* Ti2Ag (I4/mmm), +2% biaxial strain in the (001) plane: r2SCAN density of states within about 0.2 eV of the Fermi level 0.471 states/eV per atom, mean Fermi velocity 4.157 10⁵ m/s, energy relative to the unstrained cell 3.315 meV/atom, mean in-plane stress, positive in tension 1.678 GPa
* VS2, sheet, +1.5% uniaxial strain in its plane, at right angles to a shortest lattice vector: PET-OMat-S (machine-learned potential) energy relative to the unstrained cell 1.670 meV/atom, uniaxial stress, positive in tension 1.156 N/m
* ordered Ta0.5Nb0.5C (Pmmn, #59), fixed TaNbN2 cell: r²SCAN+rVV10 density of states within about 0.2 eV of the Fermi level 0.299 states/eV per atom
* ordered Sc0.5In0.5N (P4/mmm, #123), ε_[110] = -1%, uniaxial: GW (G0W0@PBE) computed smallest direct gap 1.266 eV
* YTiO3 (R-3c, #167): MACE-MPA-0 (machine-learned potential) lowest optical phonon at the zone centre (negative if imaginary) -104.4 cm⁻¹
* NaPb (Pm-3m, #221): PBE bulk modulus 24 GPa
* CoPd (R-3m, #166), ε_[0001] = +1.5%, uniaxial: PET-OMat-S (machine-learned potential) energy relative to the unstrained cell 2.432 meV/atom, uniaxial stress, positive in tension 3.842 GPa
* Dion–Jacobson rubidium calcium niobate: r2SCAN formation energy -3.01 eV/atom
* GaAlAsSb (Pmm2): PBE (remark: without LO-TO splitting) highest zone-center phonon 339 cm-1
* Mn3SnN (R-3m, #166): PBE volume 12.6 Å³/atom
* Sr2FeCoO6 (P4/mmm, #123): PBEsol formation energy -1.98 eV/atom
* HfZrTiN3 (P3m1, #156): LDA volume 10.6 Å³/atom